Computed values

## uranium antimonide (space group No. 221)
DFT (PBEsol) results
density of electronic states g(E) within roughly 0.4 eV on either side of the Fermi level: 2.476 states/eV per atom
spin polarization near EF: 77.43 %
largest on-site spin moment: 2.340 Bohr magnetons
measured: USb (Fm-3m): ordered moment 2.73 μB (for U)

## AlTi2RhCu2 (space group No. 139)
DFT (PBEsol) results
density of electronic states g(E) within roughly 0.4 eV on either side of the Fermi level: 0.819 states/eV per atom

## FeSc3Si3 (space group No. 12), hafnium-for-scandium substitution (10-fold site), site fraction 1/18
r²SCAN+SOC results
density of electronic states g(E) within roughly 0.4 eV on either side of the Fermi level: 0.573 states/eV per atom

## In2AgNb (space group No. 123), lithium-for-silver substitution, site fraction 1/8
r²SCAN+D3(BJ)-ATM results
density of electronic states g(E) within roughly 0.4 eV on either side of the Fermi level: 0.309 states/eV per atom

## Zn2Ni9Ta (space group No. 123)
DFT (r2SCAN) results
density of electronic states g(E) within roughly 0.4 eV on either side of the Fermi level: 0.663 states/eV per atom
spin polarization near EF: -47.59 %
largest on-site spin moment: 0.500 Bohr magnetons

## MoTiW2Te8 (space group No. 25), neutral vacancy on the tellurium sublattice (next to 2 Mo and 1 W), 24-atom supercell
DFT (r2SCAN) results
density of electronic states g(E) within roughly 0.4 eV on either side of the Fermi level: 0.467 states/eV per atom

## NiMo3 (space group No. 223), cobalt-for-nickel substitution, site fraction 1/8
r²SCAN+rVV10 results
density of electronic states g(E) within roughly 0.4 eV on either side of the Fermi level: 1.077 states/eV per atom

## HfTa2TiSi2 (space group Pmc21)
DFT (LDA) results
density of electronic states g(E) within roughly 0.4 eV on either side of the Fermi level: 0.581 states/eV per atom